Simulation summary

r2SCAN with HSE06 band edges gives the Au interstitial (Au(i)) in GaAl3P4 (P-43m, no. 215) (alloy with an ordered atomic arrangement) (remark: a lower state may be missing; a charge may not be stable) a zero phonon line (hole capture at charge 0) of 1.63 eV, a relaxation energy (hole capture at charge 0) of 0.60 eV and an emission width at 300 K (hole capture at charge 0) of 0.43 eV.
DD-RSH-CAM gives substitutional Rh on the Al site (Rh(Al)) in luzonite Ga3AlAs4 (alloy with an ordered atomic arrangement) (remark: a lower state may be missing; a charge may not be stable) a zero phonon line (electron capture at charge +1) of 1.34 eV.
hybrid DFT (HSE06) gives Li on Al's site in InAlP2 (P-4m2) a zero phonon line (electron capture at charge -1) of 1.78 eV, a relaxation energy (electron capture at charge -1) of 0.29 eV, a mean phonon energy (electron capture at charge -1) of 34 meV, a lower bound on the Huang Rhys factor (electron capture at charge -1) of 8.6, a classical barrier to nonradiative capture (electron capture at charge -1) of 1.88 eV and an emission peak if radiative (electron capture at charge -1) of 1.48 eV.
r2SCAN with HSE06 band edges gives substitutional Pb on the Zr site (Pb(Zr)) in zircon (ZrSiO4) (remark: may be too deep; a charge may not be stable) a zero phonon line (hole capture at charge -1) of 3.52 eV, a relaxation energy (hole capture at charge -1) of 1.02 eV, a mean phonon energy (hole capture at charge -1) of 77 meV, a lower bound on the Huang Rhys factor (hole capture at charge -1) of 13.3, a classical barrier to nonradiative capture (hole capture at charge -1) of 1.52 eV and an emission width at 300 K (hole capture at charge -1) of 0.70 eV.
r2SCAN with HSE06 band edges + a polaron self-interaction correction gives Sr on Ta's site in ferroelectric LiTaO3 (R3c) a zero phonon line (electron capture at charge -2) of 3.69 eV, a relaxation energy (electron capture at charge -2) of 1.49 eV, a mean phonon energy (electron capture at charge -2) of 63 meV, a lower bound on the Huang Rhys factor (electron capture at charge -2) of 23.5, a classical barrier to nonradiative capture (electron capture at charge -2) of 0.81 eV and an emission width at 300 K (electron capture at charge -2) of 0.79 eV.
DD-RSH-CAM gives the Ta interstitial (Ta(i)) in Ge4SeS3 (P-1, no. 2) (alloy with an ordered atomic arrangement) (remark: a lower state may be missing; this method missed its lab check on levels) a zero phonon line (hole capture at charge +2) of 0.86 eV, a relaxation energy (hole capture at charge +2) of 0.26 eV, a mean phonon energy (hole capture at charge +2) of 26 meV, a lower bound on the Huang Rhys factor (hole capture at charge +2) of 10.2, a classical barrier to nonradiative capture (hole capture at charge +2) of 0.34 eV and an emission peak if radiative (hole capture at charge +2) of 0.60 eV.
DD-RSH-CAM predicts that substitutional Nb on the Bi site (Nb(Bi)) in BiSbTe3 (P2/m, no. 10) (alloy with an ordered atomic arrangement) (remark: an unsure finite-size correction; a charge may not be stable; this method missed its lab check on levels) has a zero phonon line (electron capture at charge +1) of 0.31 eV, a relaxation energy (electron capture at charge +1) of 0.11 eV, an emission peak if radiative (electron capture at charge +1) of 0.20 eV and an emission width at 300 K (electron capture at charge +1) of 0.18 eV.
hybrid DFT (HSE06) gives interstitial Ta in Al2SbAs (P-4m2) (an ordered alloy) (remark: a lower state may be missing; this method missed its lab check on levels) a zero phonon line (hole capture at charge +1) of 0.75 eV, a relaxation energy (hole capture at charge +1) of 0.15 eV, a mean phonon energy (hole capture at charge +1) of 35 meV, a lower bound on the Huang Rhys factor (hole capture at charge +1) of 4.2, a classical barrier to nonradiative capture (hole capture at charge +1) of 0.62 eV and an emission peak if radiative (hole capture at charge +1) of 0.61 eV.
hybrid DFT (HSE06) predicts that substitutional Fe on the Mg site (Fe(Mg)) in Mg3CdTe4 (P-43m, no. 215) (alloy with an ordered atomic arrangement) (remark: this method missed its lab check on levels) has a zero phonon line (electron capture at charge +1) of 2.49 eV, a relaxation energy (electron capture at charge +1) of 0.27 eV, a mean phonon energy (electron capture at charge +1) of 23 meV, a lower bound on the Huang Rhys factor (electron capture at charge +1) of 11.4, a classical barrier to nonradiative capture (electron capture at charge +1) of 4.63 eV and an emission peak if radiative (electron capture at charge +1) of 2.22 eV.
r2SCAN with HSE06 band edges predicts that substitutional Au on the Zn site (Au(Zn)) in MgZnO2 (Pmc21, no. 26) (alloy with an ordered atomic arrangement) (remark: this method missed its lab check on levels) has a zero phonon line (hole capture at charge -1) of 2.22 eV, a relaxation energy (hole capture at charge -1) of 0.68 eV and a classical barrier to nonradiative capture (hole capture at charge -1) of 0.87 eV.
hybrid DFT (HSE06) gives Au on Al's site in Ga3AlP4 (P-43m) (an ordered alloy) a zero phonon line (hole capture at charge -2) of 1.15 eV, a relaxation energy (hole capture at charge -2) of 0.20 eV, a mean phonon energy (hole capture at charge -2) of 28 meV, a lower bound on the Huang Rhys factor (hole capture at charge -2) of 7.0, a classical barrier to nonradiative capture (hole capture at charge -2) of 1.16 eV and an emission peak if radiative (hole capture at charge -2) of 0.96 eV.
DD-RSH-CAM gives the Ni interstitial (Ni(i)) in hafnon (HfSiO4) (remark: a lower state may be missing; this method missed its lab check on levels) a zero phonon line (hole capture at charge +1) of 5.62 eV, a relaxation energy (hole capture at charge +1) of 1.59 eV, a mean phonon energy (hole capture at charge +1) of 67 meV, a lower bound on the Huang Rhys factor (hole capture at charge +1) of 23.9, a classical barrier to nonradiative capture (hole capture at charge +1) of 2.55 eV and an emission peak if radiative (hole capture at charge +1) of 4.03 eV.
r2SCAN with HSE06 band edges predicts that substitutional Mo on the Mg site (Mo(Mg)) in MgZn3Se4 (P-43m, no. 215) (alloy with an ordered atomic arrangement) has a zero phonon line (electron capture at charge +2) of 1.45 eV, a relaxation energy (electron capture at charge +2) of 0.41 eV, a mean phonon energy (electron capture at charge +2) of 21 meV, a lower bound on the Huang Rhys factor (electron capture at charge +2) of 19.0, a classical barrier to nonradiative capture (electron capture at charge +2) of 0.66 eV and an emission width at 300 K (electron capture at charge +2) of 0.35 eV.
r2SCAN+rVV10 with HSE06 band edges predicts that substitutional Pb on the Mg site (Pb(Mg)) in MgZnSe2 (P-4m2, no. 115) (alloy with an ordered atomic arrangement) has a zero phonon line (electron capture at charge +1) of 1.73 eV, a relaxation energy (electron capture at charge +1) of 0.37 eV, a mean phonon energy (electron capture at charge +1) of 24 meV, a lower bound on the Huang Rhys factor (electron capture at charge +1) of 15.2, a classical barrier to nonradiative capture (electron capture at charge +1) of 1.25 eV and an emission width at 300 K (electron capture at charge +1) of 0.34 eV.
DD-RSH-CAM gives substitutional Au on the Ga site (Au(Ga)) in Ga7AlAs8 (F-43m, no. 216) (ordered alloy, Wyckoff position 4a, coordinated by 4 As at an average distance of 2.46 Å) (remark: may be too deep) a zero phonon line (hole capture at charge -2) of 0.93 eV, a relaxation energy (hole capture at charge -2) of 0.12 eV, a mean phonon energy (hole capture at charge -2) of 24 meV, a lower bound on the Huang Rhys factor (hole capture at charge -2) of 5.1, a classical barrier to nonradiative capture (hole capture at charge -2) of 1.32 eV and an emission peak if radiative (hole capture at charge -2) of 0.81 eV.
r2SCAN with HSE06 band edges gives substitutional Ru on the Sc site (Ru(Sc)) in cubic Sc2O3 (Ia-3, no. 206) (substitutional site 8a, coordination number 6 with O ligands, mean bond length at the site 2.12 Å) a zero phonon line (hole capture at charge 0) of 2.91 eV, a relaxation energy (hole capture at charge 0) of 0.82 eV, a mean phonon energy (hole capture at charge 0) of 74 meV, a lower bound on the Huang Rhys factor (hole capture at charge 0) of 11.2, a classical barrier to nonradiative capture (hole capture at charge 0) of 1.33 eV and an emission width at 300 K (hole capture at charge 0) of 0.61 eV.
r2SCAN with HSE06 band edges gives substitutional Rh on the C site (Rh(C)) in Si2CN4 (Aea2, no. 41) a zero phonon line (electron capture at charge 0) of 2.96 eV, a relaxation energy (electron capture at charge 0) of 1.17 eV, a mean phonon energy (electron capture at charge 0) of 69 meV, a lower bound on the Huang Rhys factor (electron capture at charge 0) of 16.9, a classical barrier to nonradiative capture (electron capture at charge 0) of 0.68 eV and an emission width at 300 K (electron capture at charge 0) of 0.72 eV.
hybrid DFT (HSE06) predicts that substitutional Ni on the Ga site (Ni(Ga)) in GaAlSb2 (P-4m2, no. 115) (alloy with an ordered atomic arrangement) (remark: may be too deep; a charge may not be stable; this method missed its lab check on levels) has a zero phonon line (hole capture at charge -2) of 0.89 eV, a relaxation energy (hole capture at charge -2) of 0.09 eV, a mean phonon energy (hole capture at charge -2) of 22 meV, a lower bound on the Huang Rhys factor (hole capture at charge -2) of 4.0, a classical barrier to nonradiative capture (hole capture at charge -2) of 1.80 eV and an emission peak if radiative (hole capture at charge -2) of 0.80 eV.
DD-RSH-CAM predicts that substitutional Pt on the Y site (Pt(Y)) in trigonal YOF has a zero phonon line (electron capture at charge 0) of 5.45 eV, a relaxation energy (electron capture at charge 0) of 1.33 eV, a mean phonon energy (electron capture at charge 0) of 73 meV, a lower bound on the Huang Rhys factor (electron capture at charge 0) of 18.2, a classical barrier to nonradiative capture (electron capture at charge 0) of 3.18 eV and an emission peak if radiative (electron capture at charge 0) of 4.11 eV.
r2SCAN with HSE06 band edges + a polaron self-interaction correction predicts that substitutional Sr on the Mg site (Sr(Mg)) in MgAl2O4 spinel (Fd-3m, no. 227) has a zero phonon line (electron capture at charge +1) of 5.91 eV, a relaxation energy (electron capture at charge +1) of 1.29 eV, a mean phonon energy (electron capture at charge +1) of 83 meV, a lower bound on the Huang Rhys factor (electron capture at charge +1) of 15.5, a classical barrier to nonradiative capture (electron capture at charge +1) of 4.15 eV and an emission width at 300 K (electron capture at charge +1) of 0.80 eV.
hybrid DFT (HSE06) predicts that the Pt interstitial (Pt(i)) in tetragonal BaTiO3 (P4mm, no. 99) (remark: the perfect host is probably unstable at 0 K; a lower state may be missing; this method missed its lab check on levels) has a zero phonon line (electron capture at charge +3) of 2.85 eV, a relaxation energy (electron capture at charge +3) of 1.02 eV, a mean phonon energy (electron capture at charge +3) of 77 meV, a lower bound on the Huang Rhys factor (electron capture at charge +3) of 13.3, a classical barrier to nonradiative capture (electron capture at charge +3) of 0.81 eV and an emission peak if radiative (electron capture at charge +3) of 1.82 eV.
r2SCAN with HSE06 band edges predicts that substitutional As on the Zn site (As(Zn)) in Zn4SeS3 (P-43m, no. 215) (alloy with an ordered atomic arrangement) has a zero phonon line (hole capture at charge 0) of 1.84 eV, a relaxation energy (hole capture at charge 0) of 0.71 eV, a mean phonon energy (hole capture at charge 0) of 17 meV, a lower bound on the Huang Rhys factor (hole capture at charge 0) of 41.2, a classical barrier to nonradiative capture (hole capture at charge 0) of 0.45 eV and an emission width at 300 K (hole capture at charge 0) of 0.46 eV.
r2SCAN with HSE06 band edges gives Co on Al's site in rhombohedral LaAlO3 (R-3c) (remark: this method missed its lab check on levels) a zero phonon line (electron capture at charge +1) of 3.96 eV, a relaxation energy (electron capture at charge +1) of 0.69 eV, a mean phonon energy (electron capture at charge +1) of 75 meV, a lower bound on the Huang Rhys factor (electron capture at charge +1) of 9.3, a classical barrier to nonradiative capture (electron capture at charge +1) of 3.87 eV and an emission width at 300 K (electron capture at charge +1) of 0.56 eV.
hybrid DFT (HSE06) predicts that substitutional Bi on the Y site (Bi(Y)) in YAG (Y3Al5O12) has a zero phonon line (electron capture at charge +1) of 4.88 eV, a relaxation energy (electron capture at charge +1) of 0.93 eV, a mean phonon energy (electron capture at charge +1) of 76 meV, a lower bound on the Huang Rhys factor (electron capture at charge +1) of 12.3, a classical barrier to nonradiative capture (electron capture at charge +1) of 4.17 eV and an emission peak if radiative (electron capture at charge +1) of 3.95 eV.